Relaxed structures from a DFT study of interstitial H near the interface of amorphous La2O3 on amorphous SiO2

They can include metastable forms and reference structures, such as a clean host or a free molecule. Learned potentials proposed many of the starting structures, and made any amorphous part.

A periodic cell (HLa36O124Si35, net moment 1 μB), relaxed in r2SCAN:
196
Lattice="11 0 0 0 11 0 0 0 26.0342" pbc="T T T"
Si 1.411 3.889 0.005
O 4.61 5.723 0.119
La 4.855 10.539 0.053
O 5.702 8.072 0.38
O 0.846 8.162 0.351
La 1.393 0.852 0.485
O 7.423 10.875 0.605
O 9.986 0.485 0.804
La 8.675 3 0.779
O 2.7 3.281 0.82
La 10.476 6.158 0.798
O 0.09 3.519 0.873
O 2.975 10.3 1.132
La 2.892 7.17 1.365
O 6.267 3.446 1.502
H 10.28 8.788 1.52
O 8.851 5.042 2.206
O 9.741 8.562 2.299
La 7.149 9.119 2.493
O 1.046 6.11 2.551
O 5.38 10.541 2.571
La 6.459 5.473 2.661
O 1.31 0.996 2.907
O 8.548 2.072 2.885
O 4.113 5.814 2.943
La 10.073 0.158 3.295
La 6.207 1.726 3.268
La 2.648 3.974 3.269
O 2.711 8.316 3.425
La 3.111 10.624 3.513
O 6.423 7.569 4.022
O 3.95 2.328 4.17
La 0.335 7.598 4.194
La 9.5 3.981 4.297
O 8.1 10.113 4.429
O 6.885 4.207 4.475
O 0.95 3.808 4.847
O 0.428 9.867 4.815
O 10.175 1.715 5.047
La 4.06 7.179 4.986
O 6.401 1.536 5.583
O 3.568 5.005 5.637
O 9.912 5.943 5.604
La 1.346 1.633 5.68
O 3.021 10.747 6.021
La 5.322 3.518 6.136
O 1.794 7.404 6.065
La 7.484 8.48 6.106
La 8.446 0.989 6.393
La 1.448 5.178 6.784
O 5.295 8.166 6.875
La 1.289 9.515 7.049
O 8.74 3.108 7.534
O 7.381 10.313 7.603
O 1.55 2.805 7.666
La 4.867 10.493 7.739
O 10.601 0.209 7.77
La 8.792 5.624 7.835
O 8.875 7.932 7.93
O 6.263 4.955 8.073
O 5.039 2.001 8.248
O 10.914 5.217 8.608
O 2.819 9.751 8.661
O 2.896 5.396 8.861
La 4.837 6.8 9.049
La 10.588 2.729 9.1
La 7.021 2.946 9.241
La 9.296 9.858 9.207
La 3.193 2.941 9.353
O 5.233 9.121 9.787
O 8.877 1.361 10.045
O 8.545 4.54 10.129
La 1.17 6.03 10.46
O 0.188 8.673 10.579
O 1.138 3.641 10.695
O 2.591 1.193 10.848
La 2.734 9.764 10.897
O 6.111 6.574 11.134
O 3.178 7.268 11.144
O 4.147 3.796 11.515
O 8.484 9.837 11.455
O 6.505 2.396 11.56
La 6.343 8.865 11.707
La 8.019 5.352 12.127
La 8.515 1.157 12.25
Si 5.366 3.164 12.405
O 4.757 10.508 12.444
La 1.981 2.562 12.538
O 10.632 6.248 12.635
La 10.275 8.762 12.692
La 4.239 6.092 12.795
O 0.004 1.454 13.043
O 1.538 9.719 13.125
O 5.982 4.428 13.195
O 1.912 5.043 13.182
O 8.829 3.373 13.259
O 4.587 2.069 13.375
O 8.165 7.594 13.37
Si 4.708 0.465 13.717
Si 0.546 5.623 13.824
O 5.656 7.699 13.911
O 9.489 10.698 14.059
O 3.326 0.221 14.539
Si 10.588 0.792 14.479
O 6.092 0.31 14.596
Si 7.112 7.734 14.605
Si 2.041 10.217 14.561
Si 9.44 3.5 14.738
O 10.727 4.514 14.7
O 0.936 6.854 14.882
O 0.86 0.115 15.265
O 9.935 2.057 15.32
O 3.497 6.354 15.418
O 2.496 8.906 15.42
O 7.346 9.13 15.413
O 8.258 4.083 15.706
O 7.402 6.572 15.706
Si 2.202 7.362 15.751
Si 6.678 10.505 15.893
O 5.615 4.749 16.172
Si 7.212 5.124 16.369
Si 4.206 5.406 16.593
O 7.763 0.389 16.71
O 3.081 4.293 16.944
O 5.415 10.219 16.868
O 2.049 7.291 17.367
O 0.929 2.894 17.717
O 4.451 6.389 17.857
O 7.553 5.151 17.966
Si 8.242 1.134 18.056
O 9.852 1.324 18.121
O 7.52 2.576 18.203
Si 2.343 3.53 18.168
Si 3.302 7.407 18.41
Si 5.152 9.864 18.416
O 3.878 8.893 18.511
O 3.363 2.365 18.618
Si 10.715 2.548 18.74
O 9.72 3.825 18.903
Si 8.097 3.934 18.886
O 6.493 9.152 19.031
O 4.8 0.218 19.233
O 7.832 0.331 19.391
O 1.939 4.538 19.382
Si 3.725 1.288 19.765
O 2.85 6.929 19.86
Si 7.558 9.885 20.021
O 2.388 0.509 20.239
O 0.344 2.173 20.194
O 8.998 9.166 20.26
O 7.577 4.073 20.407
Si 2.484 5.518 20.547
Si 1.057 0.988 21.047
O 4.36 2.137 20.994
O 3.813 4.794 21.105
O 10.986 10.793 21.126
O 0.326 8.21 21.223
Si 10.224 9.391 21.326
O 6.756 10.058 21.409
O 1.459 5.921 21.747
Si 4.36 3.493 21.872
Si 7.417 3.825 21.988
Si 1.323 7.471 22.274
O 2.861 8.052 22.301
O 5.843 3.812 22.382
O 1.576 1.514 22.487
O 8.024 2.386 22.465
O 8.069 5.054 22.792
O 9.533 9.409 22.776
Si 6.283 10.064 22.924
O 3.462 3.27 23.202
O 4.734 9.664 23.188
Si 3.85 8.333 23.535
O 6.388 0.551 23.556
Si 2.408 2.121 23.741
O 0.778 7.755 23.768
O 7.165 9.019 23.784
Si 7.573 1.652 23.855
O 4.886 7.167 23.93
O 9.011 7.129 24.05
Si 8.752 8.705 23.979
Si 8.296 5.679 24.266
O 8.81 0.848 24.543
O 3.293 1.213 24.734
O 1.322 2.915 24.677
O 0.918 10.323 24.781
O 7.017 2.713 24.901
O 2.974 8.623 24.882
Si 1.274 8.803 24.97
O 6.909 5.988 25.064
O 9.22 4.818 25.221
Si 5.54 6.802 25.405
O 9.182 9.336 25.403
La 4.872 3.368 25.724
O 1.532 5.458 25.799
Si 8.846 10.87 25.881

A periodic cell (HLa36O124Si35, net moment 1 μB), relaxed in r2SCAN:
196
Lattice="11 0 0 0 11 0 0 0 26.0342" pbc="T T T"
Si 1.33 3.986 0.006
O 5.587 8.152 0.117
La 4.884 10.441 0.114
O 0.782 8.303 0.28
La 1.353 0.994 0.494
O 7.432 10.842 0.576
O 10.009 0.397 0.798
La 8.669 2.894 0.804
O 0.072 3.371 0.824
O 2.689 3.465 0.799
H 0.169 8.851 0.808
La 10.175 6.251 1.012
O 2.932 10.454 1.083
La 2.813 6.93 1.39
O 6.127 3.229 1.514
O 8.852 4.806 2.283
O 9.788 8.44 2.448
La 7.333 8.9 2.41
O 5.359 10.487 2.438
O 0.938 6.04 2.592
La 6.491 5.318 2.78
O 1.331 1.038 2.896
O 8.578 1.944 2.886
O 4.102 5.716 2.887
La 10.086 0.011 3.293
La 2.699 3.791 3.335
O 2.698 8.24 3.345
La 6.323 1.463 3.415
La 3.067 10.574 3.488
O 6.426 7.474 4.043
O 4.087 2.196 4.083
La 0.289 7.57 4.198
La 9.573 3.842 4.333
O 8.036 10.138 4.414
O 7.034 4.063 4.616
O 0.544 9.881 4.82
O 1.012 3.624 4.919
La 4.058 7.129 4.943
O 10.15 1.589 5.064
O 3.617 4.907 5.579
O 10.047 5.811 5.635
O 6.332 1.359 5.743
La 1.264 1.481 5.819
O 3.098 10.662 5.968
O 1.869 7.336 6.076
La 7.435 8.488 6.074
La 5.37 3.456 6.169
La 8.478 0.945 6.479
La 1.474 5.106 6.771
O 5.26 8.141 6.862
La 1.384 9.418 7.048
O 8.775 3.083 7.541
O 10.632 0.082 7.679
O 7.398 10.265 7.665
La 4.9 10.553 7.673
O 1.518 2.76 7.753
La 8.834 5.596 7.766
O 8.9 7.898 7.826
O 6.303 4.934 8.062
O 5.042 2.014 8.286
O 10.949 5.229 8.61
O 2.81 10.014 8.667
O 2.938 5.386 8.845
La 4.873 6.775 9.021
La 10.584 2.822 9.211
La 7.045 2.944 9.248
La 9.354 9.778 9.168
La 3.194 2.929 9.399
O 5.185 9.12 9.789
O 8.894 1.339 10.029
O 8.624 4.493 10.126
La 1.203 6.082 10.448
O 0.177 8.55 10.524
O 1.172 3.674 10.751
La 2.878 9.819 10.883
O 2.66 1.228 10.957
O 6.177 6.566 11.098
O 3.225 7.278 11.12
O 8.538 9.812 11.426
O 4.185 3.826 11.538
O 6.546 2.431 11.567
La 6.397 8.851 11.659
La 8.068 5.346 12.113
La 8.533 1.133 12.229
Si 5.409 3.196 12.419
O 4.88 10.557 12.409
La 2.014 2.596 12.604
O 10.671 6.244 12.638
La 10.318 8.747 12.664
La 4.274 6.11 12.779
O 0.016 1.459 13.007
O 1.59 9.706 13.079
O 8.86 3.362 13.245
O 6.03 4.461 13.204
O 1.969 5.073 13.208
O 4.642 2.099 13.396
O 8.207 7.599 13.357
Si 4.779 0.49 13.696
Si 0.586 5.628 13.829
O 5.695 7.729 13.873
O 9.531 10.683 14.04
Si 10.622 0.791 14.444
O 3.387 0.205 14.486
Si 2.089 10.215 14.512
O 6.154 0.339 14.591
Si 7.145 7.748 14.581
Si 9.475 3.493 14.722
O 10.775 4.495 14.682
O 0.956 6.857 14.895
O 0.918 0.132 15.208
O 9.97 2.048 15.304
O 3.535 6.369 15.414
O 2.529 8.912 15.392
O 7.373 9.136 15.406
O 8.3 4.099 15.688
O 7.419 6.58 15.68
Si 2.234 7.373 15.741
Si 6.724 10.52 15.882
O 5.65 4.755 16.182
Si 7.25 5.136 16.354
Si 4.242 5.421 16.591
O 7.821 0.386 16.703
O 3.109 4.314 16.946
O 5.449 10.261 16.852
O 2.082 7.314 17.357
O 0.974 2.884 17.734
O 4.484 6.41 17.852
Si 8.277 1.161 18.038
O 7.61 5.18 17.95
O 9.888 1.325 18.145
O 7.574 2.614 18.14
Si 2.373 3.558 18.174
Si 3.336 7.433 18.395
Si 5.173 9.901 18.395
O 3.905 8.922 18.485
O 3.405 2.415 18.649
Si 10.755 2.551 18.756
O 9.772 3.839 18.892
Si 8.15 3.954 18.86
O 6.513 9.194 19.016
O 4.815 0.247 19.222
O 7.806 0.406 19.381
O 1.945 4.579 19.372
Si 3.761 1.322 19.781
O 2.883 6.965 19.85
Si 7.557 9.953 20.004
O 0.368 2.186 20.222
O 9.012 9.263 20.22
O 2.425 0.547 20.266
O 7.633 4.052 20.386
Si 2.511 5.553 20.531
O 4.418 2.162 21.007
Si 1.101 1.02 21.089
O 3.842 4.819 21.068
O 0.268 8.209 21.163
O 0.042 10.812 21.197
Si 10.217 9.433 21.309
O 6.759 10.108 21.394
O 1.496 5.968 21.74
Si 4.416 3.54 21.852
Si 7.474 3.799 21.967
Si 1.29 7.524 22.215
O 2.779 8.207 22.22
O 5.898 3.881 22.349
O 8.004 2.329 22.444
O 1.645 1.566 22.515
O 9.505 9.392 22.748
O 8.214 4.959 22.793
Si 6.277 10.064 22.905
O 4.716 9.703 23.143
O 3.526 3.346 23.192
Si 3.792 8.401 23.449
O 6.399 0.519 23.594
O 0.75 7.832 23.72
O 7.138 8.97 23.724
Si 2.453 2.229 23.761
O 4.75 7.159 23.768
Si 7.569 1.636 23.859
Si 8.723 8.666 23.94
O 8.98 7.095 24.032
Si 8.257 5.648 24.26
O 8.823 0.863 24.558
O 1.356 3.065 24.633
O 0.885 10.44 24.718
O 3.337 1.369 24.808
O 6.752 5.936 24.809
O 2.929 8.693 24.819
Si 1.268 8.936 24.837
O 6.989 2.7 24.889
Si 5.458 6.829 25.229
O 9.071 4.855 25.362
O 9.176 9.306 25.355
La 4.888 3.497 25.694
O 1.296 5.568 25.863
Si 8.856 10.834 25.862
O 4.526 5.767 26.009

A periodic cell (HLa36O124Si35, net moment 1 μB), relaxed in r2SCAN:
196
Lattice="11 0 0 0 11 0 0 0 26.0342" pbc="T T T"
Si 1.306 3.954 0.021
O 4.693 5.723 0.099
La 4.912 10.476 0.135
O 5.821 8.082 0.263
O 0.772 8.396 0.324
La 1.485 0.957 0.49
H 10.752 9.76 0.65
La 8.642 3.124 0.734
O 0.075 3.288 0.846
O 2.665 3.415 0.801
O 10.255 10.64 0.77
O 7.586 10.796 0.789
La 10.277 6.49 0.917
O 2.985 10.386 1.116
La 2.797 7.046 1.376
O 6.267 3.382 1.519
O 8.76 5.048 2.182
La 7.232 8.926 2.534
O 5.388 10.447 2.53
O 0.896 6.118 2.57
O 9.553 8.281 2.551
O 8.695 1.97 2.703
La 6.414 5.346 2.775
O 1.32 0.976 2.926
O 4.04 5.759 2.916
La 10.05 0.011 3.332
La 6.34 1.554 3.271
La 2.668 3.827 3.311
O 2.678 8.288 3.385
La 3.128 10.602 3.509
O 4.136 2.307 4.053
O 6.374 7.457 4.111
La 9.586 3.896 4.204
La 0.198 7.561 4.222
O 7.992 10.183 4.425
O 7.005 4.008 4.502
O 0.963 3.637 4.877
O 0.359 9.864 4.904
O 10.05 1.65 5.036
La 3.991 7.14 4.972
O 6.303 1.376 5.641
O 3.564 4.913 5.591
O 9.997 5.784 5.617
La 1.174 1.483 5.817
O 2.98 10.713 5.994
La 5.32 3.419 6.104
O 1.795 7.343 6.096
La 7.397 8.516 6.127
La 8.392 0.988 6.463
La 1.427 5.1 6.762
O 5.214 8.177 6.885
La 1.284 9.412 7.084
O 8.701 3.094 7.571
O 10.59 0.176 7.713
O 1.478 2.772 7.733
O 7.344 10.293 7.677
La 4.826 10.537 7.705
La 8.796 5.603 7.765
O 8.901 7.932 7.822
O 6.274 4.972 8.059
O 5.008 2.022 8.244
O 10.903 5.227 8.601
O 2.766 9.927 8.673
O 2.891 5.386 8.849
La 4.826 6.782 9.03
La 10.538 2.797 9.191
La 9.302 9.836 9.186
La 6.985 2.984 9.252
La 3.156 2.937 9.374
O 5.154 9.129 9.802
O 8.854 1.344 10.046
O 8.578 4.516 10.13
La 1.163 6.069 10.441
O 0.153 8.614 10.532
O 1.133 3.672 10.733
O 2.614 1.221 10.917
La 2.804 9.801 10.898
O 6.128 6.571 11.104
O 3.177 7.274 11.128
O 8.486 9.816 11.437
O 4.15 3.816 11.518
O 6.502 2.415 11.566
La 6.348 8.853 11.679
La 8.026 5.351 12.119
La 8.489 1.145 12.243
Si 5.365 3.185 12.412
O 4.807 10.535 12.431
La 1.979 2.59 12.579
O 10.658 6.258 12.631
La 10.281 8.757 12.668
La 4.237 6.102 12.783
O 10.984 1.471 13.012
O 1.548 9.719 13.1
O 5.985 4.449 13.197
O 1.941 5.062 13.207
O 8.812 3.374 13.259
O 4.591 2.091 13.386
O 8.188 7.571 13.369
Si 4.729 0.485 13.707
Si 0.563 5.634 13.827
O 5.677 7.692 13.89
O 9.5 10.694 14.038
Si 10.587 0.804 14.449
O 3.345 0.216 14.516
Si 2.047 10.227 14.535
O 6.113 0.34 14.587
Si 7.128 7.729 14.595
Si 9.442 3.51 14.729
O 10.743 4.507 14.676
O 0.937 6.857 14.897
O 0.875 0.145 15.226
O 9.935 2.063 15.304
O 3.514 6.388 15.408
O 2.486 8.924 15.412
O 7.358 9.141 15.371
O 8.286 4.125 15.71
O 7.411 6.602 15.736
Si 2.208 7.379 15.75
Si 6.718 10.52 15.864
O 5.635 4.774 16.169
Si 7.229 5.146 16.387
O 7.847 0.383 16.638
Si 4.234 5.449 16.583
O 3.106 4.345 16.945
O 5.479 10.254 16.873
O 2.069 7.311 17.367
O 0.962 2.957 17.706
O 4.487 6.441 17.838
Si 8.306 1.149 17.975
O 7.544 5.147 17.997
O 9.912 1.347 18.083
O 7.568 2.582 18.091
Si 2.378 3.579 18.169
Si 3.33 7.447 18.397
Si 5.171 9.904 18.412
O 3.888 8.942 18.476
O 3.388 2.399 18.597
Si 10.748 2.585 18.715
O 9.738 3.848 18.869
Si 8.113 3.902 18.867
O 6.485 9.187 19.077
O 4.812 0.261 19.217
O 7.868 0.367 19.308
O 1.999 4.571 19.404
Si 3.741 1.329 19.752
O 2.901 6.974 19.856
Si 7.553 9.975 20.019
O 2.405 0.554 20.234
O 0.363 2.222 20.175
O 8.975 9.232 20.294
O 7.619 3.872 20.407
Si 2.546 5.566 20.556
Si 1.08 1.048 21.04
O 4.368 2.183 20.979
O 3.892 4.86 21.11
O 0.01 10.85 21.11
O 0.315 8.251 21.21
Si 10.239 9.457 21.314
O 6.737 10.311 21.376
O 1.5 5.973 21.74
Si 4.404 3.533 21.865
Si 7.474 3.632 21.996
Si 1.325 7.523 22.26
O 2.852 8.124 22.281
O 5.904 3.748 22.384
O 1.59 1.6 22.471
O 8.024 2.168 22.508
O 8.225 4.796 22.795
O 9.569 9.498 22.78
Si 6.296 10.003 22.872
O 3.485 3.349 23.183
O 4.741 9.675 23.158
O 7.141 8.746 23.416
Si 3.845 8.356 23.522
Si 2.405 2.229 23.73
O 9.085 7.027 23.697
O 6.563 0.311 23.796
O 0.795 7.826 23.759
Si 8.712 8.57 23.76
O 4.832 7.15 23.899
Si 7.654 1.526 23.966
Si 8.371 5.635 24.166
O 1.324 3.054 24.633
O 3.29 1.335 24.742
O 0.996 10.438 24.684
O 8.93 0.832 24.773
O 7.032 2.639 24.908
O 6.947 6.011 24.865
O 2.991 8.658 24.884
Si 1.307 8.914 24.92
O 9.271 4.956 25.276
Si 5.59 6.794 25.33
O 8.936 9.115 25.267
La 4.859 3.346 25.75
O 1.321 5.54 25.91
Si 8.859 10.618 25.893

A periodic cell (HLa36O124Si35, charge -1), relaxed in r2SCAN:
196
Lattice="11 0 0 0 11 0 0 0 26.0342" pbc="T T T"
Si 1.406 3.958 0.026
La 4.907 10.456 0.079
Si 8.798 10.814 0.106
O 5.727 8.109 0.253
La 1.356 0.935 0.443
O 0.906 8.202 0.396
O 7.235 0.048 0.572
O 9.995 0.769 0.726
La 8.734 2.969 0.719
O 2.746 3.348 0.787
O 0.131 3.482 0.894
La 10.342 6.333 0.936
O 2.998 10.477 1.092
La 2.838 7.05 1.362
O 6.055 3.288 1.54
H 9.025 9.989 1.516
O 8.78 4.858 2.166
La 7.281 8.978 2.446
O 5.342 10.514 2.504
O 1.006 6.046 2.605
O 9.422 7.782 2.644
La 6.502 5.354 2.766
O 1.339 1.055 2.904
O 8.574 2.032 2.882
O 4.136 5.737 2.914
La 10.097 0.158 3.219
La 6.314 1.54 3.338
La 2.702 3.867 3.262
O 2.731 8.287 3.375
La 3.098 10.588 3.472
O 4.043 2.259 4.143
O 6.385 7.494 4.055
La 9.601 3.913 4.215
La 0.209 7.558 4.167
O 8.033 10.186 4.367
O 6.973 4.112 4.559
O 1.008 3.7 4.844
O 0.448 9.883 4.781
La 4.034 7.14 4.944
O 10.171 1.679 5.035
O 3.583 4.941 5.619
O 6.355 1.414 5.678
La 1.325 1.555 5.691
O 10.02 5.781 5.662
La 7.439 8.487 6.042
O 3.06 10.699 5.987
La 5.315 3.443 6.124
O 1.812 7.36 6.09
La 8.474 0.949 6.391
La 1.431 5.135 6.74
O 5.278 8.143 6.872
La 1.317 9.459 6.996
O 8.738 3.051 7.561
O 7.385 10.283 7.622
O 10.573 0.115 7.729
O 1.526 2.757 7.688
La 4.87 10.511 7.682
La 8.801 5.571 7.763
O 8.86 7.885 7.822
O 6.259 4.918 8.079
O 5.013 1.98 8.265
O 10.912 5.191 8.603
O 2.799 9.845 8.648
O 2.905 5.386 8.858
La 4.848 6.768 9.003
La 10.579 2.741 9.13
La 7.016 2.916 9.226
La 9.286 9.788 9.155
La 3.179 2.941 9.35
O 5.194 9.113 9.796
O 8.886 1.323 10.047
O 8.567 4.489 10.126
La 1.163 6.05 10.425
O 0.146 8.543 10.543
O 1.142 3.642 10.715
O 2.624 1.195 10.882
La 2.824 9.774 10.864
O 6.133 6.551 11.111
O 3.188 7.264 11.14
O 8.495 9.797 11.436
O 4.158 3.792 11.522
O 6.518 2.395 11.56
La 6.361 8.832 11.68
La 8.034 5.322 12.103
La 8.516 1.126 12.228
Si 5.38 3.162 12.406
O 4.821 10.515 12.434
La 1.991 2.559 12.545
O 10.657 6.223 12.637
La 10.289 8.729 12.657
La 4.245 6.081 12.771
O -0.001 1.447 13.021
O 1.557 9.71 13.082
O 5.997 4.425 13.198
O 1.942 5.025 13.215
O 8.828 3.351 13.262
O 4.609 2.067 13.384
O 8.188 7.565 13.372
Si 4.74 0.463 13.709
Si 0.566 5.602 13.83
O 5.676 7.681 13.9
O 9.503 10.674 14.044
O 3.35 0.2 14.511
Si 10.595 0.777 14.454
Si 2.056 10.205 14.519
O 6.113 0.315 14.607
Si 7.129 7.716 14.597
Si 9.448 3.482 14.734
O 10.739 4.492 14.699
O 0.946 6.833 14.895
O 0.881 0.108 15.228
O 9.947 2.037 15.313
O 3.519 6.356 15.419
O 2.506 8.897 15.385
O 7.357 9.118 15.402
O 8.277 4.08 15.712
O 7.415 6.569 15.72
Si 2.218 7.359 15.741
Si 6.71 10.499 15.889
O 5.634 4.749 16.195
Si 7.235 5.12 16.382
Si 4.229 5.421 16.601
O 7.813 0.375 16.692
O 5.457 10.228 16.882
O 3.097 4.321 16.967
O 2.07 7.314 17.359
O 0.957 2.906 17.738
O 4.473 6.419 17.855
Si 8.281 1.136 18.032
O 7.579 5.146 17.983
O 9.891 1.323 18.123
O 7.559 2.579 18.164
Si 2.365 3.554 18.191
Si 3.319 7.433 18.406
Si 5.176 9.884 18.429
O 3.894 8.92 18.51
O 3.391 2.39 18.63
Si 10.744 2.547 18.758
O 9.746 3.821 18.915
Si 8.122 3.919 18.895
O 6.504 9.17 19.066
O 4.823 0.245 19.233
O 7.849 0.352 19.367
O 1.956 4.555 19.409
Si 3.76 1.318 19.781
O 2.854 6.959 19.852
Si 7.565 9.931 20.043
O 0.368 2.172 20.213
O 2.429 0.539 20.268
O 9.001 9.214 20.294
O 7.605 4.003 20.419
Si 2.512 5.552 20.558
O 4.407 2.181 20.992
Si 1.096 1.004 21.083
O 3.869 4.845 21.076
O 0.045 10.793 21.153
O 0.275 8.197 21.264
Si 10.223 9.424 21.371
O 6.751 10.169 21.409
O 1.493 5.944 21.765
Si 4.406 3.545 21.86
Si 7.466 3.782 22.016
Si 1.303 7.489 22.305
O 2.818 8.122 22.279
O 5.883 3.849 22.392
O 1.621 1.55 22.512
O 8.034 2.338 22.51
O 8.161 5.011 22.782
O 9.526 9.489 22.809
Si 6.247 10.142 22.917
O 4.696 9.722 23.132
O 3.475 3.358 23.169
Si 3.833 8.388 23.494
O 6.313 0.611 23.58
Si 2.444 2.209 23.754
O 4.884 7.213 23.82
O 0.792 7.764 23.808
O 7.122 9.08 23.755
Si 7.575 1.62 23.927
O 8.943 7.188 23.963
Si 8.708 8.776 23.987
Si 8.316 5.711 24.237
O 8.733 0.769 24.64
O 1.347 3.011 24.661
O 3.357 1.341 24.759
O 0.95 10.34 24.78
O 7.017 2.763 24.898
O 3.011 8.649 24.879
O 6.863 5.959 24.955
Si 1.3 8.823 25.008
O 9.225 4.922 25.261
Si 5.536 6.841 25.292
O 9.104 9.326 25.439
La 4.905 3.51 25.671
O 1.497 5.526 25.853
O 4.574 5.783 26.03

A periodic cell (HLa36O124Si35, net moment 1 μB), relaxed in r2SCAN:
196
Lattice="11 0 0 0 11 0 0 0 26.0342" pbc="T T T"
La 4.726 10.361 0.046
O 5.627 8.024 0.145
La 1.084 0.688 0.164
Si 1.279 3.813 0.158
O 0.871 8.106 0.302
O 7.192 10.834 0.587
O 9.771 0.351 0.813
La 8.569 2.946 0.789
O 0.081 3.024 0.916
O 2.704 3.557 0.944
La 10.142 6.431 0.917
O 2.816 10.515 1.035
La 2.668 6.737 1.296
O 6.186 3.237 1.409
O 8.696 4.932 2.192
La 7.093 8.774 2.39
O 5.188 10.297 2.441
O 0.699 5.882 2.638
O 9.434 8.289 2.584
O 8.419 1.99 2.911
O 4.172 5.819 2.867
H 1.528 1.428 2.971
La 6.446 5.018 3.111
O 2.493 8.038 3.287
La 9.863 10.935 3.258
La 6.274 1.302 3.381
La 2.884 10.274 3.414
La 2.875 3.945 3.492
O 2.298 1.595 3.588
O 5.026 3.226 3.966
O 6.394 7.418 4.069
La 9.81 3.992 4.156
La 0.232 7.542 4.18
O 7.798 10.234 4.223
O 0.546 9.947 4.645
O 10.184 1.651 4.918
La 4.044 7.189 4.947
O 1.113 3.684 5.036
O 7.535 4.426 5.107
O 10.238 5.818 5.623
O 6.273 1.382 5.716
O 3.707 5.046 5.699
La 1.21 1.522 5.893
O 3.145 10.614 5.857
La 7.389 8.555 6.043
O 1.859 7.407 6.083
La 5.582 3.594 6.256
La 8.473 1.091 6.413
La 1.492 5.172 6.844
O 5.261 8.201 6.846
La 1.408 9.476 6.989
O 10.554 0.035 7.53
La 8.793 5.543 7.564
O 7.423 10.361 7.589
La 4.905 10.64 7.623
O 8.713 3.044 7.655
O 8.801 7.878 7.74
O 1.464 2.797 7.834
O 6.349 5.016 8.159
O 5.055 2.07 8.292
O 10.893 5.275 8.618
O 2.786 10.189 8.612
O 2.94 5.427 8.893
La 4.893 6.813 9.026
La 9.305 9.787 9.095
La 10.547 2.931 9.324
La 3.18 2.949 9.418
La 7.035 2.96 9.355
O 5.174 9.174 9.763
O 8.904 1.335 10.064
O 8.636 4.459 10.205
La 1.201 6.142 10.45
O 0.188 8.577 10.473
O 1.187 3.734 10.794
La 2.874 9.869 10.845
O 2.65 1.265 10.987
O 6.166 6.6 11.115
O 3.233 7.337 11.116
O 8.528 9.797 11.38
O 6.532 2.377 11.639
O 4.206 3.823 11.554
La 6.38 8.882 11.659
La 8.078 5.372 12.144
La 8.537 1.117 12.247
O 4.851 10.584 12.395
Si 5.409 3.191 12.463
La 2.017 2.63 12.638
O 10.669 6.263 12.641
La 10.318 8.764 12.618
La 4.282 6.132 12.758
O 0.042 1.436 13.009
O 1.601 9.691 13.06
O 8.879 3.355 13.233
O 6.042 4.467 13.219
O 1.987 5.113 13.191
O 4.621 2.113 13.447
O 8.209 7.632 13.35
Si 4.762 0.493 13.7
Si 0.596 5.637 13.819
O 5.696 7.742 13.876
O 9.538 10.665 14.026
Si 10.636 0.764 14.44
O 3.379 0.189 14.497
Si 2.094 10.183 14.501
O 6.144 0.311 14.576
O 10.814 4.463 14.648
Si 7.149 7.753 14.578
Si 9.502 3.476 14.705
O 0.953 6.841 14.907
O 0.915 0.082 15.21
O 9.986 2.028 15.293
O 3.544 6.326 15.404
O 2.552 8.876 15.368
O 7.375 9.124 15.428
O 8.338 4.094 15.675
O 7.431 6.562 15.652
Si 2.249 7.342 15.731
Si 6.718 10.512 15.878
O 5.68 4.722 16.165
Si 7.275 5.121 16.335
Si 4.257 5.361 16.564
O 7.82 0.396 16.668
O 3.145 4.221 16.893
O 5.454 10.262 16.863
O 2.094 7.277 17.344
O 0.99 2.805 17.699
O 4.482 6.331 17.843
O 7.64 5.17 17.931
Si 8.281 1.147 18.013
O 9.893 1.29 18.123
O 7.589 2.604 18.129
Si 2.392 3.484 18.124
Si 3.349 7.373 18.38
Si 5.18 9.857 18.395
O 3.931 8.856 18.46
O 3.404 2.344 18.646
Si 10.77 2.508 18.732
Si 8.18 3.941 18.839
O 9.802 3.81 18.858
O 6.524 9.156 19.013
O 4.792 0.177 19.247
O 7.807 0.376 19.342
O 1.952 4.534 19.286
Si 3.739 1.257 19.792
O 2.89 6.906 19.83
Si 7.555 9.94 19.997
O 0.363 2.14 20.207
O 2.4 0.494 20.29
O 8.994 9.246 20.269
O 7.674 4.045 20.37
Si 2.49 5.485 20.472
O 4.389 2.094 21.022
O 3.796 4.739 21.046
Si 1.075 0.983 21.103
O 0.225 8.163 21.212
O 0.014 10.781 21.245
Si 10.193 9.398 21.37
O 6.731 10.154 21.363
O 1.433 5.868 21.646
Si 4.394 3.484 21.844
Si 7.462 3.771 21.94
Si 1.254 7.397 22.201
O 2.741 8.088 22.186
O 5.881 3.853 22.29
O 7.98 2.293 22.414
O 1.602 1.559 22.531
O 8.172 4.927 22.799
O 9.473 9.349 22.808
Si 6.183 10.102 22.848
O 4.624 9.705 23.031
O 3.525 3.301 23.205
Si 3.779 8.355 23.373
O 6.262 0.56 23.54
O 4.849 7.195 23.673
O 0.769 7.542 23.733
O 7.041 9.026 23.693
Si 7.481 1.623 23.821
Si 2.462 2.179 23.77
Si 8.602 8.664 23.957
O 8.831 7.088 24.057
Si 8.201 5.597 24.271
O 8.669 0.765 24.543
O 0.797 10.128 24.56
O 1.394 2.949 24.737
O 3.324 1.248 24.766
O 6.958 2.728 24.832
O 2.958 8.597 24.774
O 6.699 5.818 24.89
Si 1.247 8.646 24.88
Si 5.401 6.775 25.172
O 9.086 4.858 25.354
O 8.959 9.248 25.426
La 4.848 3.492 25.718
O 4.328 5.754 25.799
Si 8.62 10.788 25.885
O 1.082 5.374 25.953
